DD-r2SCAN run on alpha-quartz silica (P3_221, No. 154), Tc_Si, lowest-energy configuration for each charge state (remark: not checked against measurements) finished: relaxation volume (charge state -1, electron reservoir at the VBM) = 32.9 Å^3, relaxation volume in charge state -1 with the Fermi level at the conduction band minimum = 12.2 Å^3
hybrid DFT (HSE06) run on cubic diamond (carbon), N_C-H_i, lowest-energy configuration for each charge state finished: relaxation volume (charge state +1, electron reservoir at the VBM) = 4.5 Å^3, relaxation volume in charge state +1 with the Fermi level at the conduction band minimum = 5.3 Å^3, biaxial strain coefficient of the formation energy ((001) plane, tensile strain positive) in charge state +1, Fermi energy at the valence-band maximum = -230 meV/%, dE_f/dε for uniaxial stress ∥ [110] (ε > 0 in tension, q = +1, E_F = E_VBM, min. over orientations) = -225 meV/%, maximum strain derivative of the defect formation energy over orientations, uniaxial tension along [110], charge state +1, Fermi level at the VBM = -3 meV/%
DFT-PBEsol run on aluminum nitride, Sc_Al-v_Al, lowest-energy structure on the migration pathway (remark: a rival form or path lies close; not checked against measurements) finished: relaxation volume (charge state -3, electron reservoir at the VBM) = 10.9 Å^3, relaxation volume in charge state -3 with the Fermi level at the conduction band minimum = -8.9 Å^3
DFT (r2SCAN) run on yttrium monosilicide (Cmcm, No. 63), Si_i, non-split, open-site interstitial, lowest E_f of those found finished: defect relaxation volume (96-site supercell) = 20.1 Å^3, Bader charge on the interstitial Si atom = -1.13 e
DD-r2SCAN run on gallium arsenide, As_Ga, lowest-energy configuration for each charge state finished: relaxation volume ΔV_rel of the 0 charge state = 11.2 Å^3, formation energy sensitivity to equibiaxial tensile strain in the (001) plane for the defect with charge 0, ∂E_form/∂ε = -60 meV/%, strain coefficient of the formation energy for uniaxial stress along [110], tension positive, charge state q = 0 = -29 meV/%
hybrid DFT (HSE06) run on ferroelectric orthorhombic hafnium oxide, Ni_i, lowest-energy structure on the migration pathway (remark: not checked against measurements) finished: relaxation volume (charge state +2, electron reservoir at the VBM) = 15.3 Å^3, relaxation volume in charge state +2 with the Fermi level at the conduction band minimum = 18.1 Å^3
DFT-PBEsol run on hcp Ru (P63/mmc), Nb on Ru's site (remark: this method missed its lab check) finished: relaxation volume ΔV_rel = 3.8 Å^3, dE_f/dε for biaxial strain in the (001) plane, tension positive = -101 meV/%, strain derivative of the defect formation energy under uniaxial tension along [100] = -37 meV/%
DFT-PBEsol run on titanium nitride, Cu_Ti (remark: not checked against measurements) finished: relaxation volume ΔV_rel = 0.4 Å^3, dE_f/dε for biaxial strain in the (001) plane, tension positive = -12 meV/%, strain derivative of the defect formation energy under uniaxial tension along [100] = -5 meV/%